{"compound": "Al6P3AsSb2", "space_group": "P3m1", "method": "PBEsol", "θD from the mean sound velocity [K]": 385.4}